Computed values

With r²SCAN+rVV10, we obtain for a surface O atom (bonded to 5 Al; 2.2 Å below the adsorbate-free surface's top heavy atom) beside the adsorbed product of the step Hf(NEtMe)4 → Hf(NEtMe)3* + NEtMe* on bare α-Al2O3(0001) (coverage 0.73 per nm²) (remark: the product may have lower forms) a shortest O–Al bond length of 1.86 Å and a longest O–Al bond length of 2.20 Å.